Simulation summary

[r²SCAN] cubic TaWCr2 (Fm-3m, no. 225): a = 6.087 Å
[PBEsol] hexagonal MoRu7 (P-6m2, no. 187): atomic volume = 14 Å³/atom
[PBEsol] orthorhombic ordered CsFe2Sb0.5P1.5 (Amm2, no. 38): mass density = 5.491 g/cm³, average distance from each atom to its closest neighbor = 2.472 Å, a = 5.421 Å, lattice constant b = 5.408 Å, unit-cell parameter c = 14.52 Å, mean interatomic distance between phosphorus and its 4 nearest neighbouring atoms = 2.158 Å
[WC] tetragonal Tl2HgSnTe4 (1 0 0) (I-42m, no. 121), 16.8 Å thin film: calculated minimum direct energy gap = 0.753 eV
[r2SCAN+SOC] rhombohedral HfTa2Nb2 (0001) (R-3m, no. 166), 9.5 Å thin film (remark: doubtful: it includes the strain energy of another functional's geometry): surface energy = 2.8 J m⁻²
[HLE17] trigonal RuCd2C6N6 (P-31m, no. 162), As_{N}, As doping level: 16.7%: calculated largest gap near E_F = 2.903 eV, calculated energy separation between the highest filled and lowest empty states = 2.903 eV
[r2SCAN+SOC] CrPd4 (I4/m) (remark: not the ground state): magnetic moment = 0.7 μB per atom
[r²SCAN] HfTaC2 (P4/nmm), (110) surface, 4.5 Å film: surface energy = 1.9 J m⁻²
[AM05] tetragonal NiAu4Zn3 (1 1 0) (P4/mmm, no. 123), 6.6 Å thin film (remark: doubtful: it includes the strain energy of another functional's geometry): surface energy = 1.4 J m⁻²
[PBEsol] tetragonal RhPtNiAl3 (P4mm, no. 99), neutral V_{Rh}, 24-site supercell: density of states within about 0.4 eV of the Fermi energy = 0.419 states/eV per atom
[optB86b-vdW] tetragonal Mg6RhAg (I4/mmm, no. 139): calculated band-gap energy = 0.0 eV
[SOGGA] monoclinic CaCuAuSiSe4 (C2, no. 5): ω_max(Γ) of the simulation cell = 406.8 1/cm
[PBEsol] Cs2AlH4F (P4/mmm): bulk modulus B_0 = 22 GPa
[HSE06] tetragonal Pb4MgTe3Se2 (I4mm, no. 107): a = 4.502 Å, unit-cell parameter c = 31.02 Å, mass density = 7.361 g/cm³, average distance from each atom to its closest neighbor = 2.925 Å, mean nearest-neighbour distance of Te = 3.062 Å
[HSEsol] hexagonal In3P2As (10-10) (P6_3mc, no. 186), 10.9 Å thin film: ionisation energy = 5.4 eV
[HSE06] tetragonal Sc3Co2Pd (1 1 0) (P4/mmm, no. 123), 4.4 Å thin film: magnetic moment = 0.2 μB per atom
[MS-B86bl] tetragonal BaIr2Sn2 (I4/mmm, no. 139): density of states within about 0.4 eV of the Fermi energy = 0.378 states/eV per atom
[TM] triclinic Cu3AgN4C4O4 (P-1, no. 2): calculated band-gap energy = 1.9 eV
[PET-OMat-S (machine-learned potential)] CePdAl3 (I4mm), (100) surface, 8.5 Å film: surface energy = 1.2 J m⁻²
[r2SCAN+D3(BJ)] monoclinic Sc6InS4 (P2_1/m, no. 11), neutral In_{S} (site 2 of 2), 44-site supercell: density of states within about 0.4 eV of the Fermi energy = 0.528 states/eV per atom
[HSE06] C14 Mg2Lu (P63/mmc), (10-10) surface, 5.1 Å film: density of states within about 0.2 eV of the Fermi energy = 0.896 states/eV per atom
[r²SCAN] Ag2Pt3Cu3 (R-3m): mass density = 14.16 g/cm³, average distance from each atom to its closest neighbor = 2.718 Å, a = 5.522 Å, unit-cell parameter c = 13.21 Å, mean interatomic distance between platinum and its 12 nearest neighbouring atoms = 2.740 Å, mean interatomic distance between silver and its 12 nearest neighbouring atoms = 2.740 Å
[HSE12s] cubic K3CrH6 (1 1 0) (Fm-3m, no. 225), 8.9 Å thin film: EA = 1.8 eV
[HSE06] monoclinic IrGeSe (P2_1, no. 4) (remark: doubtful: it includes the strain energy of another functional's geometry): enthalpy of formation = -0.5 eV per atom
[PBEsol] Ga2Se2Te (I41md), P substituting for Se, 1 in 12: substitution energy E_sub = 1.6 eV
[PBEsol] tetragonal Rb2KTeH (P4/mmm, no. 123), neutral K_{i}, 40 atoms per supercell, pure elements as reference (remark: doubtful): formation energy = 2.4 eV
[PBEsol] tetragonal AlO (aluminum(II) oxide) (I4/mmm, no. 139): atomic volume = 13 Å³/atom
[HSE06] monoclinic ordered Mg0.5Zn1.5SnO4 (C2/m, no. 12), N_{O} (next to 1 Mg, 2 Sn and 1 Zn), 1 out of 16: calculated energy separation between the highest filled and lowest empty states = 1.797 eV, cell spin magnetic moment = 1 Bohr magnetons, largest single-site spin moment (m_max) = 0.574 Bohr magnetons
[r²SCAN] orthorhombic ordered CaHf0.5Zr1.5Ir2 (C222, no. 21): density of states within about 0.4 eV of the Fermi energy = 0.623 states/eV per atom, energy relative to the composition-weighted average of CaHf2Ir2 and CaZr2Ir2 in their I4/mmm forms = 1.081 meV atom⁻¹
[HSE06] tetragonal La2AgZn4Ge3 (P-4m2, no. 115), neutral Zn_{La}, 30 atoms per supercell, pure elements as reference (remark: doubtful: it includes the strain energy of another functional's geometry): formation energy = 3.6 eV
[r2SCAN+SOC] cubic MgScPtAu (F-43m, no. 216): enthalpy of formation = -0.9 eV per atom
[ωB97X] monoclinic ordered Ba0.5Sr0.5AlNbO5 (C2, no. 5) (remark: doubtful: it includes the strain energy of another functional's geometry): energy relative to the composition-weighted average of SrAlNbO5 and BaAlNbO5 in their C2/c forms = -0.677 meV atom⁻¹